Within r2SCAN+rVV10, SrCuGa (P213) is found to have a bulk modulus B_0 of 54 GPa.
Within r²SCAN, ScCrC2 (P63/mmc) is found to have an elongation of the Wulff shape of 1.19, a flatness of the equilibrium crystal shape of 1, a dominant facet family's share of the equilibrium crystal shape (ECS) area of 40 %, a Wulff-averaged surface energy of 2.07 J m⁻², a formation energy at a particle size of 5 nm of -0.216 eV/atom and a sphericity of the Wulff shape of 0.95.
Within r²SCAN, KTb2CuS4(130) surface (Cmcm) is found to have a surface energy γ of 0.5 J m⁻².
Within HSE06, SnGe2O6 (C2/c) is found to have a calculated E_g (direct) of 4.28 eV and a bandgap calculated with spin–orbit coupling (SOC) of 4.16 eV.
Within r2SCAN+rVV10, Rh4Sn5 (P-4c2) is found to have a ρ of 9.51 g cm⁻³, an energy above the convex hull of competing phases of 35 meV per atom, a crystal binding energy relative to isolated atoms of 4.97 eV/atom and a DOS at the Fermi level of 0.15 per eV per atom.
Mg3NiRh2(100) surface (Cmmm) was studied in r²SCAN, where its work function equals 4.1 eV.
Within PBEsol, Ta3Rh(221) surface (Pm-3n) is found to have a work function of 4.1 eV.
Within r²SCAN, La2ZnRhO6 (P21/c) is found to have a ρ of 7.23 g cm⁻³, an energy above the convex hull of competing phases of -10 meV per atom and a crystal binding energy relative to isolated atoms of 5.69 eV/atom.
Within r²SCAN, Ir3Si5 (P2_1/c) is found to have an atomic volume of 15 Å³ per atom.
GeTe (Pnma) was studied in HSE06, where its calculated band-gap energy equals 0.6 eV. Measurements on GeTe (R3m) find an optical gap of 0.5 eV.
As3Se2 (R-3m) was studied in r2SCAN+rVV10, where its ρ equals 5.66 g cm⁻³, its energy above the convex hull of competing phases equals 70 meV per atom, its crystal binding energy relative to isolated atoms equals 2.94 eV/atom and its DOS at the Fermi level equals 0.41 per eV per atom.
Pd12Cu6Sb(32-51) surface (R-3) was studied in r²SCAN, where its work function equals 5.0 eV.